DFT results

β-Si3N4(0001) with surface densities of 6.0 nm⁻² for OH and 6.0 nm⁻² for NH, band of the bend of NH bonded to two Si (the higher in wavenumber of 2 such; 2 modes per cell) at the reacting site before the step O-H* + HfCl4 → O-HfCl3* + HCl, simulation cell of 1.5 nm²; rev-vdW-DF2 (remark: such values missed their lab check in r2SCAN+rVV10); intensity-weighted harmonic frequency ΣI_iω_i/ΣI_i 1168 cm-1
SiO2 (amorphous, surface OH: 4.1 nm⁻²), band of the rock of CH3 bonded to Si (the 2nd highest in wavenumber of 3 such; one mode per cell) at the reacting site after the step O-H* + O-SiMe2(NMe2)* → (O)2SiMe2* + HNMe2 (earlier: SiMe2(NMe2)2 binds at O-H and loses NMe2 as HNMe2), simulation cell of 1.5 nm²; DFT-PBEsol (remark: such values missed their lab check in r2SCAN+rVV10; one small patch, and a learned potential made the glass; the product may have lower forms); harmonic frequency 718 cm-1
hydroxylated m-HfO2(001) (7.6 μ-OH per nm²), band of the Hf-O stretch of OH bonded to three Hf (one mode per cell) at the reacting site after the step O-H* + HfCl4 → O-HfCl3* + HCl, simulation cell of 1.1 nm²; rev-vdW-DF2 (remark: such values missed their lab check in r2SCAN+rVV10; the product may have lower forms; less sure, as it couples to atoms that were held); harmonic frequency 474 cm-1
GaN(10-10) (bare), band of the Hf-Cl stretch of Cl bonded to Hf (one mode per cell) at the reacting site after the step HfCl4 → HfCl3* + Cl*, simulation cell of 1.0 nm²; r2SCAN+rVV10 (remark: the product may have lower forms; less sure, as it couples to atoms that were held); harmonic frequency 397 cm-1